r²SCAN on HSE06 geometries gives the complex formed by C at the O position and Y at the Hf position in ferroelectric orthorhombic hafnium(IV) oxide (charge 0, spin 1/2, on the O site with 4 Hf at a mean 2.18 Å, about C1 symmetry, nucleus: O with 3 Hf at 2.04 to 2.14 Å, 2.68 Å from the atom with the most spin) (remark: the electron may be partly the host's own; in a test radical the isotropic part was over 25% off the all-electron value) a ¹⁷O isotropic hyperfine coupling constant of -14.6 MHz and a ¹⁷O dipolar hyperfine coupling T (A∥ = a_iso + 2T) of -5.83 MHz.